Relaxed structures from a DFT study of the gas-phase protolysis AlHCl2 + H2 → AlH2Cl + HCl

They can include metastable forms and fragments. Learned potentials proposed many of the starting structures.

The products' complex (1 Al, 2 Cl and 3 H atoms, singlet), relaxed in ωB97X-D3(BJ):
6
pbc="F F F"
Al -0.449 0.267 -0.66
Cl 0.466 -1.448 1.052
Cl 0.667 1.84 0.254
H -1.974 0.179 -0.271
H 0.173 -0.366 -1.963
H 1.117 -0.472 1.587
